DFT results

| Formula | System | Method | Remark | Isotropic hyperfine parameter a(⁶⁹Ga) [MHz] | ⁶⁹Ga anisotropic hyperfine parameter b (A∥ = a + 2b) [MHz] |
|---|---|---|---|---|---|
| beta-Ga₂O₃ | Li–F defect pair (Li(Ga)–F(O)), charge +1, spin 1, on the Ga site with 4 O at a mean 1.84 Å and the O site with 3 Ga at a mean 1.91 Å, about Cs symmetry, nucleus: Ga with 4 O at 1.82 to 1.89 Å, 1.89 Å from the atom with the most spin, mean of 2 alike | PBEsol on HSE06 geometries | the isotropic part lacks core polarization | -35.7 | 0.71 |
| wurtzite GaN | Mn–B defect pair (Mn(Ga)–B(Ga)), charge 0, spin 2, about C1 symmetry, nucleus: Ga with 4 N at 1.92 to 1.95 Å, 3.2 Å from the atom with the most spin | r2SCAN on HSE06 geometries | the isotropic part lacks core polarization; in a test radical the isotropic part was over 25% off the all-electron value | 15.0 | 0.95 |